rev-vdW-DF2 gives the reaction IrO(chd)* → Ir(chd)* + O* on Ir(211) (chd: 1,3-cyclohexadiene) (remark: this method puts whole depositions too far uphill) a reaction energy with each species adsorbed separately of -0.98 eV. HSE06-D3(BJ)//r2SCAN+rVV10 gives the reaction Cl* + SiH4 → H* + SiH3Cl on 2×1-reconstructed Si(100) with both atoms of each dimer terminated by one Cl apiece (simulation cell cross-section 1.18 nm²) (remark: not checked against measurements) an overall reaction energy, separated reactants to separated products of 0.03 eV. rev-vdW-DF2 gives the C–H activation step C5H6(a) → C5H5(a) + H(a) on the Si-terminated (111) facet of NiSi₂ (remark: not checked against measurements) a reaction energy with each species adsorbed separately of 0.36 eV. optB88-vdW//rev-vdW-DF2 gives loss of one H atom from adsorbed CH₃CHNCH₃ to the surface, forming CH₃CNCH₃* and H*, on Al-terminated RuAl(100) (remark: not checked against measurements) a reaction energy with each species adsorbed separately of -0.06 eV. rev-vdW-DF2 gives the elementary step cyclo[C(C(C)(CH₃))CHCHC(C)CHCH]* + O* -> cyclo[C(C(C)(CH₃))CHCC(C)CHCH]* + OH* on the Ru(101̄1) surface (remark: not checked against measurements) a reaction energy with each species adsorbed separately of 0.65 eV. r2SCAN+rVV10 predicts that the reaction [C2H3O2]* + Ru(tmm)(CO)3 → [C2H3O2]Ru(tmm)(CO)2* + CO (Ru(tmm)(CO)3 = tricarbonyl(trimethylenemethane)ruthenium) at a full inhibitor layer of acetic acid (bound by AcOH + OH* → C2H3O2* + H2O; 4.5 per nm²), less one molecule per cell, on hydroxylated monoclinic ZrO₂ (1̄11) surface with a bridging OH density of 4.5 nm⁻² (simulation cell cross-section 1.33 nm²) (remark: not checked against measurements) has an adsorbed-product state energy with respect to the isolated reactants of 0.28 eV and an overall reaction energy, separated reactants to separated products of 0.90 eV. r2SCAN+rVV10 predicts that the reaction O-[C3H9Si]* + HfCl4 → O-HfCl3* + [C3H9Si]Cl at a full inhibitor layer of (dimethylamino)trimethylsilane (bound by SiMe3(NMe2) + H* → SiC3H9* + C2H7N; 3.4 per nm²) on amorphous TiO2 with 4.1 OH per nm² (1.46 nm² cell) (remark: not checked against measurements; one patch of a glass that a learned potential made) has an overall reaction energy, separated reactants to separated products of -0.61 eV. optB88-vdW//rev-vdW-DF2 gives the surface step CH₂CHCHCO* + O* → CHCHCHCO* + OH* on the (211) face of rhodium (remark: not checked against measurements) a reaction energy with each species adsorbed separately of -0.16 eV. RPBE//rev-vdW-DF2 predicts that the surface dissociation step CH₃NHCH* + * → CH₃NHC* + H* on Al/Co-terminated CoAl(110) (remark: not checked against measurements) has a reaction energy with each species adsorbed separately of -1.06 eV. optB88-vdW//rev-vdW-DF2 predicts that the reaction star-C4* → CCC* + C* on Ni/Si-terminated NiSi(111) (star-C4: three bare carbon atoms around a fourth) (remark: not checked against measurements; the surface itself rearranges) has a reaction energy with each species adsorbed separately of -0.86 eV. rev-vdW-DF2 gives the reaction Al(C2H5)Cl2* → AlCl2* + C2H5* on Al/Rh-terminated RhAl(110) (remark: this method puts whole depositions too far uphill) a reaction energy with each species adsorbed separately of 0.13 eV. r2SCAN+rVV10//rev-vdW-DF2 predicts that cleavage of hydrogen from surface-bound CH₃N, with CH₂N and H both staying adsorbed, on tetragonal MoSi₂(112) terminated by silicon (remark: not checked against measurements) has a reaction energy with each species adsorbed separately of 0.19 eV.